Calculated properties

According to SCAN+rVV10, corundum-type V2O3 (R-3c, #167) (pressurized to 9 GPa) has a net magnetic moment μ of 0.80 μ_B/atom.
At the LDA level, the Fe-Co-Ni compound Fe2Co5Ni (I4/mmm, #139) shows a net magnetic moment μ of 1.55 μ_B/atom.
At the LDA+SOC level, BaIrGeO6 (P312) shows a net magnetic moment μ of 0.08 μ_B/atom.
At the optB86b-vdW level, lutetium copper nitride (LuCu6N8) (Fm-3m, #225) (remark: doubtful: the run may have ended in a false, metastable or unconverged electronic or spin state) shows a net magnetic moment μ of 0.00 μ_B/atom.
At the PBEsol+SOC level, the Fe-Co compound FeCo5 (Cmmm, #65) shows a net magnetic moment μ of 1.78 μ_B/atom.
According to MS-PBEl, yttrium iron carbide (Y2FeC2) (C2/m, #12) ((001) in-plane biaxial strain of +3%) (remark: doubtful: the cells may be in different spin or electronic states, so their differences needn't come from the stated change) has a net magnetic moment μ of 0.17 μ_B/atom.
At the r2SCAN level, Zn2Pt2Co2ZrHf (P-4m2, #115) (same cell size and shape as HfZrCo2Ni2Zn2) shows a net magnetic moment μ of 0.25 μ_B/atom.
According to r2SCAN, Nb2FeIr (P4/mmm) (on the lattice of Hf2FeIr) has a net magnetic moment μ of 0.53 μ_B/atom.
According to r2SCAN, Ca4CoSe5 (R-3m) has a net magnetic moment μ of 0.30 μ_B/atom.
At the r2SCAN level, LiCrS2 (C2/m) (at 6 GPa) shows a net magnetic moment μ of 0.00 μ_B/atom.
At the r2SCAN-L level, Mn2B2Al MAB phase shows a net magnetic moment μ of 0.16 μ_B/atom.
At the HSE06 level, VSe (P63/mmc) (-1.2% biaxial strain in the (10-10) plane) (remark: not the ground state) shows a net magnetic moment μ of 1.50 μ_B/atom.
According to PBEsol+SOC, the Cr-Rh-Sn compound CrRh2Sn (Fm-3m, #225) has a net magnetic moment μ of 0.96 μ_B/atom.
According to HSE06, the V-Zn-Cd-Pb compound VZnCd2Pb3 (C2/m, #12) (same cell size and shape as VZnCd2Ga3) has a net magnetic moment μ of 0.36 μ_B/atom.
According to PBEsol, scandium manganese copper silicide (Sc2MnCuSi4) (Amm2, #38) has a net magnetic moment μ of 0.19 μ_B/atom.
At the MGGAC level, BiCrCl6 (C2) shows a net magnetic moment μ of 0.38 μ_B/atom.
According to PBEsol, Ir2RbCs3Cl2Br10 (Pmm2, #25) (pressurized to 2 GPa) (remark: doubtful: the smearing may have much effect on the result) has a net magnetic moment μ of 0.10 μ_B/atom.
According to r2SCAN, MoFeO3F2 (Cmcm, #63) has a net magnetic moment μ of 0.00 μ_B/atom.
According to HSE06, the Mn-Pt-Zn-Cu compound Mn4Pt2ZnCu (C222, #21) has a net magnetic moment μ of 0.02 μ_B/atom.
According to AM05, SrReF6 (R-3m) (on the lattice of BaReF6) has a net magnetic moment μ of 0.38 μ_B/atom.
At the HSE06 level, ordered Ta0.5Nb0.5Co3 (Pmm2, #25) shows a net magnetic moment μ of 1.01 μ_B/atom.
At the HSE03 level, orthorhombic PVO4 (Cmcm, #63) (AFM ↑↓↑↓) shows a net magnetic moment μ of 0.00 μ_B/atom.
At the rVV10 level, the Cr-Fe-Tl compound CrFe5Tl2 (I4/mmm, #139) shows a net magnetic moment μ of 1.32 μ_B/atom.
At the r2SCAN level, the Fe-Pt-Ni compound FePt2Ni6 (C2/m, #12) shows a net magnetic moment μ of 0.90 μ_B/atom.
According to r2SCAN, the Fe-Pt-Ga compound FePt2Ga (I4/mmm, #139) (+2% axial strain in the [001] direction) has a net magnetic moment μ of 0.87 μ_B/atom.
According to BLYP, PtNi4 (I4/m) (+2.4% biaxial strain in the (001) plane, other dimensions held) has a net magnetic moment μ of 0.57 μ_B/atom.
At the N12 level, the Hf-V-Ni compound Hf3VNi4 (P4/mmm, #123) shows a net magnetic moment μ of 0.18 μ_B/atom.
According to BLYP, the Nb-Co-Pt-Al compound NbCoPtAl (F-43m, #216) has a net magnetic moment μ of 0.35 μ_B/atom.
According to LDA, manganese sulfide (MnS2) (P63mc, #186) (parallel spin alignment) has a net magnetic moment μ of 0.75 μ_B/atom.
According to PBEsol, the Ni-Fe compound Ni3Fe (Pmmn, #59) ((001) in-plane biaxial strain of -2%) has a net magnetic moment μ of 1.12 μ_B/atom. Measurements on unstrained Ni3Fe (Cu3Au type, Pm-3m) find a saturation moment per atom of 1.2 μB (0 K, ordered state).
At the r2SCAN level, Mn2Fe4SiGe (P4/mmm) (remark: doubtful: it relaxed to a cell whose proportions differ from the given one's by over 8%) shows a net magnetic moment μ of 1.63 μ_B/atom.
According to revTPSS, cobalt nickel aluminum oxide (CoNiAl4O8) (F-43m, #216) (remark: not the ground state) has a net magnetic moment μ of 0.36 μ_B/atom.